## substrate-free Hf$_{0.5}$Zr$_{0.5}$O$_{2}$ film 6 cation layers thick, cut parallel to the (101) plane of the tetragonal P42/nmc crystal, cations ordered in alternating Hf and Zr planes, 2 H$_{2}$O added to each face of the 45 Å² surface cell, Miller indices for a 3.6 × 3.6 × 5.2 Å cell
r2SCAN+rVV10 results
remark: not checked against measurements; sensitive to the arrangement of H
absolute electrostatic potential energy difference between the vacuum regions on either side of the slab: 0.30 eV
shift in bulk-based ionization potential from the bare-slab value (averaged over both surfaces): -0.46 eV

## isolated slab with 8 metal-atom layers built from bulk non-polar Pbcn HfO$_{2}$ in the (011) orientation, planes indexed using lattice constants 4.9, 5.7, 5.2 Å, after adsorption of 2 H$_{2}$O on each face of the 38 Å² cell
r2SCAN on r2SCAN+rVV10 geometries results
remark: not checked against measurements; sensitive to the arrangement of H
absolute electrostatic potential energy difference between the vacuum regions on either side of the slab: 0.04 eV